Q: What does r2SCAN give for an O atom (bonded to 2 Ga and 2 Zn; 3.67 Å from the defect) at an O vacancy (charge 0; the missing O was bonded to 2 Ga and 2 Zn; nearest metals Ga at 1.5 Å, Ga at 1.7 Å, Zn at 2.5 Å, Zn at 2.6 Å and Ga at 3.3 Å) in Ga-Zn-O in the amorphous phase (Ga:Zn at. ratio 5:1) (remark: such values missed their lab check; a learned potential made the glass)?
A: The ¹⁷O quadrupole coupling constant (C_Q) is 4.07 MHz and the asymmetry ηQ of the quadrupole coupling tensor is 0.10.

Q: What does PBE0-D3(BJ)//ωB97X-D3(BJ) give for the gas-phase ion-pair formation e⁻ + BMe2(NHtBu) → BMe(NHtBu)⁺ + CH3⁻ + e⁻ (remark: not checked against measurements)?
A: The thermochemical threshold at 0 K is 9.84 eV.

Q: What does r2SCAN + T-matrix and Boltzmann transport give for magnesium at the beryllium position (Mg_Be) in wurtzite beryllium oxide (electrically neutral, 1x10^20 defects/cc) (remark: this method missed its lab check)?
A: The mean phonon-defect scattering rate at 3 THz (force-constant perturbation only) is 0.62 ns⁻¹, the mean phonon-defect scattering rate at 4 THz (force-constant perturbation only) is 2.4 ns⁻¹, the mean phonon-defect scattering rate at 6 THz (force-constant perturbation only) is 22 ns⁻¹, the mean phonon-defect scattering rate at 8 THz (force-constant perturbation only) is 120 ns⁻¹, the mean phonon-defect scattering rate at 12 THz (force-constant perturbation only) is 65 ns⁻¹ and the mean phonon-defect scattering rate at 16 THz (force-constant perturbation only) is 38 ns⁻¹.

Q: What does r2SCAN+rVV10 give for charge-compensated Ba-doped tetragonal ZrO2 (P42/nmc) with Ba on 3.12% of cation sites and vacancies on 1.56% of O sites (fully relaxed Zr31BaO63 supercell, one special quasi-random structure)?
A: The density is 6.060 g/cm^3.

Task: estimate the rev-vdW-DF2 result for Hf(NMe2)4 adsorbed on bare NiAl(110) (coverage 1.08 per nm², intact).
Answer: shortest bond length between an Hf atom of the adsorbate and an Ni atom of the surface 2.70 Å

Q: What does PBEsol on r2SCAN+rVV10 geometries give for a free-standing (101) film of 6 cation layers cut from rutile (P42/mnm) GeO2 (2×1 cell, with 2 H2O taken up on each face per 46 Å² cell) (remark: not checked against measurements; sensitive to the arrangement of H)?
A: The vacuum-level difference ΔE_vac between the two sides (absolute value) is 0.00 eV.

Task: estimate the PBEsol ΔSCF on r2SCAN geometries result for an N atom (bonded to 5 Ti at 2.08 to 2.13 Å; 3.2 Å from the defect's centre; in the electrode's outer plane) at Cl on O's site (2.3 Å into the amorphous HfO2 from the electrode's outer plane) in a stack of amorphous HfO2 capacitor with TiN(001) electrodes and 5.2 excess O atoms per nm² (remark: atoms' shifts narrowly missed their lab check; one small model of the interface; the stack has a lower, rebuilt form).
Answer: ΔBE (N 1s, same atom, with defect minus without) 0.12 eV, N 1s initial-state shift referenced to the same atom without the defect 0.12 eV and final-state term of ΔEB(N 1s) relative to the same atom in the defect-free model 0.00 eV

Q: What does HSE06 + Boltzmann transport with a constant relaxation time give for rock-salt ScBi (Fm-3m) (r2SCAN structure) (remark: the same calculation in r2SCAN missed its lab check on Hall coefficients for a constant mean free path; without dispersion, so weakly bound layers or chains may lie too far apart; the mean Hall coefficient's sign depends on the scattering that is assumed)?
A: The ordinary RH at 295 K (low-field limit, negative if electron-like) is 21.1 ×10⁻¹⁰ m³/C.

Task: estimate the harmonic transition-state theory on r2SCAN+rVV10//rev-vdW-DF2 result for the reaction Ir(EtCp)(cod)* → Ir(cod)* + (EtCp)* on Ir(111) precovered with 5.0 O per nm² (1.61 nm² cell, cod: 1,5-cyclooctadiene) (remark: the same calculation in rev-vdW-DF2 missed its lab check on clean surfaces' barriers; any barrier to entering the layer is left out; the saddle is mainly another motion than the bond's breaking; may be too fast, as any rise to the separated fragments isn't counted).
Answer: log10 of the reactive uptake coefficient at 300 °C, excluding site blocking by the layer 0.0

Q: What does r2SCAN give for an O atom (bonded to 2 In, 1 Ga and 1 Zn; 3.64 Å from the defect) at interstitial H (charge +1; as a hydroxyl; nearest metals Ga at 2.4 Å, Ga at 2.5 Å, Ga at 2.8 Å, Ga at 2.8 Å and In at 3.2 Å) in amorphous oxide with a metal composition of In:Ga:Zn = 2:3:1 (remark: such values missed their lab check; a learned potential made the glass)?
A: The ¹⁷O quadrupole coupling constant (C_Q) is 3.21 MHz and the asymmetry ηQ of the quadrupole coupling tensor is 0.44.

Task: estimate the r2SCAN on r2SCAN+rVV10 geometries result for a surface Cu atom (bonded to 9 Cu, and to F of the adsorbate; level with the adsorbate-free surface's top heavy atom; one of 7 alike) beside reacted BrF3 (split into Br (on Cu) and 3 × F (on Cu)) on clean (111) surface of copper (adsorbed at an areal density of 1.14/nm²) (remark: other products may be lower).
Answer: ground-state partial charge on Cu from Bader analysis 0.19 e, Bader charge of Cu with the core hole (hole charge included) 0.68 e and CLS_max − CLS_min for Cu 2p3/2 over like atoms (initial state) 0.08 eV

Task: estimate the r2SCAN result for an In atom (bonded to 6 O; 3.41 Å from the defect) at an O vacancy holding one H (charge +1; as H on metal; the missing O was bonded to 3 In; nearest metals In at 2.0 Å, In at 2.3 Å, In at 2.4 Å, In at 3.1 Å and In at 3.6 Å) in amorphous In-Ga-Zn oxide (In:Ga:Zn = 10:1:1) (remark: not checked against measurements; a learned potential made the glass; without the cell's charged background, about 0.2 eV higher per unit of positive charge; with the core hole its sign may differ).
Answer: In 1s binding energy shift in the initial-state approximation, relative to the In mean in the pristine film -0.18 eV and In 1s binding energy shift in the initial-state approximation, relative to the same atom without the defect -0.20 eV